First-principles data

Task: estimate the detailed balance with unit sticking on r2SCAN+rVV10//rev-vdW-DF2 result for NH3 adsorbate on NiAl(100), Al-terminated (remark: the same calculation in rev-vdW-DF2 missed its lab check on binding energies).
Answer: log₁₀ of the desorption rate coefficient in s⁻¹ at 200 °C 1.0, log₁₀ of the desorption rate coefficient in s⁻¹ at 300 °C 3.4 and log₁₀ of the desorption rate coefficient in s⁻¹ at 400 °C 5.1

Task: estimate the detailed balance with unit sticking on r2SCAN+rVV10//rev-vdW-DF2 result for N(CH3)3 adsorbed on Al-terminated D023-ZrAl3(110) (remark: the same calculation in rev-vdW-DF2 missed its lab check on binding energies).
Answer: log₁₀ of the desorption rate coefficient in s⁻¹ at 200 °C 4.3, log₁₀ of the desorption rate coefficient in s⁻¹ at 300 °C 6.4 and log₁₀ of the desorption rate coefficient in s⁻¹ at 400 °C 7.8

Task: estimate the detailed balance with unit sticking on RPBE//rev-vdW-DF2 result for AlHI2 adsorbate on Ni2Al3(10-11), Al-terminated (remark: the same calculation in rev-vdW-DF2 missed its lab check on binding energies).
Answer: log₁₀ of the desorption rate coefficient in s⁻¹ at 200 °C -2.1, log₁₀ of the desorption rate coefficient in s⁻¹ at 300 °C 1.2 and log₁₀ of the desorption rate coefficient in s⁻¹ at 400 °C 3.5